Calculated properties

NbVW (P-3m1) / PET-MAD-S 1.6 (machine-learned potential) / elastic constant C44: 47.82 GPa / highest zone-centre vibration of the computed cell: 248.1 cm⁻¹ / energy of mixing from V2W and Nb2W in the P-3m1 structure: 17.44 meV/atom / Poisson's ratio (Hill average): 0.373 / longitudinal speed of sound in a polycrystal: 4.486 km/s / transverse speed of sound in a polycrystal: 2.018 km/s
K2Ca2SbBi (P4mm) / SevenNet-0 (machine-learned potential) / elastic constant C44: 5.46 GPa / Poisson's ratio (Hill average): 0.325 / longitudinal speed of sound in a polycrystal: 2.736 km/s / transverse speed of sound in a polycrystal: 1.395 km/s / elastic Debye temperature: 135.2 K
Mo2NbPt (P4_2/mmc, #131) / MACE-MPA-0 (machine-learned potential) / elastic constant C44: 47.03 GPa / Poisson's ratio (Hill average): 0.359 / longitudinal speed of sound in a polycrystal: 5.122 km/s / transverse speed of sound in a polycrystal: 2.403 km/s / elastic Debye temperature: 318.5 K
AsGa5InNP4 (R3, #146) / GFN1-xTB (tight binding) / elastic constant C44: 29.91 GPa / highest zone-centre vibration of the computed cell: 376.0 cm⁻¹ / energy of mixing from In6NP4As and Ga6NP4As in the R3 structure: -83.94 meV/atom / Poisson's ratio (Hill average): 0.280 / Vickers hardness (empirical estimate): 5.478 GPa / longitudinal speed of sound in a polycrystal: 5.206 km/s
CdNaRbSe2 (I-4m2, #119) / PET-OMat-S (machine-learned potential) / elastic constant C44: 2.21 GPa / Poisson's ratio (Hill average): 0.327 / longitudinal speed of sound in a polycrystal: 2.582 km/s / transverse speed of sound in a polycrystal: 1.311 km/s / elastic Debye temperature: 139.8 K
Br6SeTl2 (I4/m, #87) / DFT (PBEsol) / elastic constant C44: 3.79 GPa / Poisson's ratio (Hill average): 0.378 / longitudinal speed of sound in a polycrystal: 2.059 km/s / transverse speed of sound in a polycrystal: 0.912 km/s / elastic Debye temperature: 98.82 K
Cu3KO2 (P-3m1, #164) / MACE-MPA-0 (machine-learned potential) / elastic constant C44: 8.59 GPa / Poisson's ratio (Hill average): 0.358 / longitudinal speed of sound in a polycrystal: 3.566 km/s / transverse speed of sound in a polycrystal: 1.675 km/s / elastic Debye temperature: 208.9 K
AlGeZr (P-62m, #189) / PET-OMat-S (machine-learned potential) (remark: doubtful: the cell is unstable against strain in DFT) / elastic constant C44: 36.82 GPa / Poisson's ratio (Hill average): 0.378 / longitudinal speed of sound in a polycrystal: 4.950 km/s / transverse speed of sound in a polycrystal: 2.194 km/s / elastic Debye temperature: 281.6 K
calcium metatantalate (CaTa2O6) (P4/mmm, #123) / PET-OMat-S (machine-learned potential) / elastic constant C44: 55.78 GPa / Poisson's ratio (Hill average): 0.299 / longitudinal speed of sound in a polycrystal: 6.950 km/s / transverse speed of sound in a polycrystal: 3.722 km/s / elastic Debye temperature: 516.4 K
AuCuIn2Se4 (I-4) / DFT (PBEsol) / elastic constant C44: 19.89 GPa / Poisson's ratio (Hill average): 0.378 / longitudinal speed of sound in a polycrystal: 3.573 km/s / transverse speed of sound in a polycrystal: 1.583 km/s / elastic Debye temperature: 180.6 K
Mg3Si2Y3Zn (P-62m, #189) / PET-OMat-S (machine-learned potential) / elastic constant C44: 64.15 GPa / Poisson's ratio (Hill average): 0.232 / longitudinal speed of sound in a polycrystal: 5.680 km/s / transverse speed of sound in a polycrystal: 3.355 km/s / elastic Debye temperature: 396.9 K
SrCa2Zn2Ga2 (R-3m) / PET-OMat-S (machine-learned potential) / elastic constant C44: 22.32 GPa / Poisson's ratio (Hill average): 0.211 / longitudinal speed of sound in a polycrystal: 3.897 km/s / transverse speed of sound in a polycrystal: 2.359 km/s / elastic Debye temperature: 261.6 K
Mo5Ta (P-3m1, #164) / PET-OMat-S (machine-learned potential) / elastic constant C44: 116.7 GPa / Poisson's ratio (Hill average): 0.315 / longitudinal speed of sound in a polycrystal: 5.764 km/s / transverse speed of sound in a polycrystal: 2.997 km/s / elastic Debye temperature: 395.2 K
ordered Mg0.5Hg0.25Zn0.25Se (R3m, #160) / PET-MAD-S 1.6 (machine-learned potential) / elastic constant C44: 15.80 GPa / Poisson's ratio (Hill average): 0.341 / longitudinal speed of sound in a polycrystal: 3.819 km/s / transverse speed of sound in a polycrystal: 1.875 km/s / elastic Debye temperature: 210.9 K
SrZnAsI (R-3m) / rVV10 / elastic constant C44: 8.50 GPa / Poisson's ratio (Hill average): 0.299
CsFeF6 (R-3m) / DFT (PBEsol) / elastic constant C44: 2.75 GPa / largest spin moment on one atom: 2.240 μB / Poisson's ratio (Hill average): 0.328 / longitudinal speed of sound in a polycrystal: 2.394 km/s / transverse speed of sound in a polycrystal: 1.212 km/s / elastic Debye temperature: 156.5 K
LaAu2Zn2 (I4/mmm) / MACE-MPA-0 (machine-learned potential) / elastic constant C44: 25.07 GPa / Poisson's ratio (Hill average): 0.412 / longitudinal speed of sound in a polycrystal: 3.039 km/s / transverse speed of sound in a polycrystal: 1.176 km/s / elastic Debye temperature: 143.5 K
Cd3Hg3S2Se4 (P3m1, #156) / Stillinger-Weber (force field) / elastic constant C44: 23.73 GPa / Poisson's ratio (Hill average): 0.295 / longitudinal speed of sound in a polycrystal: 3.673 km/s / transverse speed of sound in a polycrystal: 1.981 km/s / elastic Debye temperature: 219.7 K
SnTe4Zr (I-4, #82) / PET-OMAD-S (machine-learned potential) / elastic constant C44: 9.15 GPa / Poisson's ratio (Hill average): 0.250 / longitudinal speed of sound in a polycrystal: 1.975 km/s / transverse speed of sound in a polycrystal: 1.140 km/s / elastic Debye temperature: 114.6 K
Sr3La2O5Te (P4/mmm) / DFT (PBEsol) / elastic constant C44: 9.07 GPa / median energy of the optical transitions: 5.441 eV
Al2As2Sr (P6_3/mmc, #194) / DFT (PBEsol) / elastic constant C44: 36.71 GPa / Poisson's ratio (Hill average): 0.233 / longitudinal speed of sound in a polycrystal: 5.288 km/s / transverse speed of sound in a polycrystal: 3.121 km/s / elastic Debye temperature: 354.8 K
AgAu2Mg2Sc2Zn (P-4m2, #115) / PET-MAD-S 1.6 (machine-learned potential) / elastic constant C44: 45.34 GPa / Poisson's ratio (Hill average): 0.340 / longitudinal speed of sound in a polycrystal: 3.823 km/s / transverse speed of sound in a polycrystal: 1.884 km/s / elastic Debye temperature: 238.3 K
Cd2HgZn3Te6 (P3m1) / Stillinger-Weber (force field) / elastic constant C44: 15.64 GPa / Poisson's ratio (Hill average): 0.324 / longitudinal speed of sound in a polycrystal: 3.458 km/s / transverse speed of sound in a polycrystal: 1.765 km/s / elastic Debye temperature: 187.5 K
AgCu2Zn (P4/mmm, #123) / MACE-MPA-0 (machine-learned potential) / elastic constant C44: 70.73 GPa / Poisson's ratio (Hill average): 0.390